DFT results

Ca2I3Br [P-3m1] / DFT (LDA) / volume: 32.1 Å^3/atom
Rb2TeBr2Cl2I2 [No. 12], ε_[010] = -1.5%, uniaxial / DFT-r2SCAN (remark: doubtful) / m_e*: 0.54 m_e